First-principles data

When the (001) surface of ScPtIn2 (space group Cmcm) (11.4 Å film) is calculated with r²SCAN+SOC, the work function is 4.0 eV.
We ran r²SCAN on a scandium-on-zirconium substitution (14-fold site) in Zr3GeN (space group Cmcm) (substitution level 1/18) and found that its lattice constant a is 3.487 Å, its lattice constant b is 11.20 Å, its lattice constant c is 8.640 Å, its mean distance from the doped site to its 2 nearest neighbours is 2.244 Å and its change in volume per atom is -0.107 %.
We ran r²SCAN on La6SnBi (space group P4/mmm) and found that its density of states within about 0.4 eV of the Fermi level is 1.187 states/eV per atom.
We ran PET-OMat-S (machine-learned potential) on NaLa2TlSe3S (space group Pm) and found that its volume is 30 Å³/atom.